Simulation summary

HfIr₃ (110) on a LaN (100) substrate, lattice match 2; r2SCAN+rVV10; shortest distance across the interface 2.05 Å; interface dipole potential 2.26 eV
Fm-3m SrSe(100) on Pm-3m Na3OCl(100); r2SCAN+rVV10 with HSE06 band edges; hole barrier from SrSe into Na₃OCl 0.857 eV; electron barrier from Na₃OCl into SrSe 0.136 eV
KNdS₂ (0001) on a GaAs (111)A substrate, lattice match 3; r2SCAN+rVV10; ideal work of separation 0.297 J m⁻²; shortest distance across the interface 3.39 Å; interface dipole potential -1.50 eV
In0.5625Ga0.4375As/In0.9375Al0.0625As0.875P0.125 on In0.625Al0.375As(001); HSE06+SOC; electron barrier from In₀.₅₆₂₅Ga₀.₄₃₇₅As into In₀.₉₃₇₅Al₀.₀₆₂₅As₀.₈₇₅P₀.₁₂₅ 0.0194 eV; hole barrier from In₀.₅₆₂₅Ga₀.₄₃₇₅As into In₀.₉₃₇₅Al₀.₀₆₂₅As₀.₈₇₅P₀.₁₂₅ 0.0196 eV; calculated energy gap of In₀.₅₆₂₅Ga₀.₄₃₇₅As 0.540 eV; calculated energy gap of In₀.₉₃₇₅Al₀.₀₆₂₅As₀.₈₇₅P₀.₁₂₅ 0.579 eV
(014) YTaN₂ surface [Pnma]; DFT (r2SCAN); work function 3.48 eV
NbAu₂ (101̄0) on a Cu (111) substrate, lattice match 2; r2SCAN+rVV10; ideal work of separation 3.65 J m⁻²; shortest distance across the interface 2.48 Å; contact potential difference Φ(NbAu₂) − Φ(Cu) -0.728 eV
ZrS₂ monolayer contacted by TiN (100); r2SCAN+rVV10; rigid work of separation 1.05 J m⁻²; interface distance d 2.74 Å; WF of the contact 2.92 eV; change in vacuum level upon adsorption of the 2D material 2.32 eV
Ga₀.₆₂₅In₀.₃₇₅P/Al₀.₆₂₅In₀.₃₇₅P heterojunction on a (001) GaAs substrate; HSE06+SOC; electron barrier from Ga0.625In0.375P into Al0.625In0.375P -0.162 eV; hole barrier from Ga0.625In0.375P into Al0.625In0.375P 0.352 eV; calculated energy gap of Ga0.625In0.375P 1.95 eV; calculated energy gap of Al0.625In0.375P 2.14 eV
Cu₂ZnSnS₄ (001) on a cubic LaAlO₃ (100) substrate; r2SCAN+rVV10; ideal work of separation 1.36 J m⁻²; shortest distance across the interface 2.08 Å; interface dipole potential 0.359 eV
Fm-3m KF(100) on Fd-3m Si(100), fit 3; r2SCAN+rVV10; shortest distance across the interface 1.71 Å; interface dipole potential -2.35 eV
Co₂AlSi₂ (011̄1) on a Ga₂AsP (100) [zincblende (110)] substrate; r2SCAN+rVV10 (remark: this method failed a lab check: work of separation); ideal work of separation 1.83 J m⁻²
Ni₃S₂ (011̄2) on a ThS₂ (011) substrate, lattice match 2; r2SCAN+rVV10; shortest distance across the interface 2.15 Å
Fe (110) coating on ε-TaN-structured TaN (112̄0); r2SCAN+rVV10; ideal work of separation 3.21 J m⁻²; effective work of adhesion min(W_sep, 2γ_metal) 3.21 J m⁻²; Young's contact angle 82.5 degrees; interface spacing 1.70 Å
I4/mmm MoSi2(101) on F-43m CdSe(110); r2SCAN+rVV10 (remark: this method failed a lab check: work of separation); ideal work of separation 1.24 J m⁻²
hexagonal La (0001) on a Ti₃Se₄ (101̄0) substrate; r2SCAN+rVV10; shortest distance across the interface 2.88 Å; contact potential difference Φ(La) − Φ(Ti₃Se₄) -0.222 eV
Sr₃BiN (100) on a ZrS₃ (001) substrate, lattice match 2; r2SCAN+rVV10; ideal work of separation 0.733 J m⁻²; shortest distance across the interface 3.05 Å; interface dipole potential -2.61 eV